Simulation summary

MgO, B_Mg-B_Mg, charge -1, spin 1/2, about C2v symmetry, nucleus: Mg with 6 O at 1.91 to 2.14 Å, 4.4 Å from the atom with the most spin, mean of 2 alike by HSE06 -> ²⁵Mg NQCC -14.5 MHz, ηQ 0.02, local spin population from Voronoi analysis 0.007 electrons, Ns↑ − Ns↓ in the atom's PAW sphere 0.002 electrons, spin-up minus spin-down p occupation in the atom's PAW sphere 0.002 electrons, atomic d spin population ρd (PAW sphere) 0.001 electrons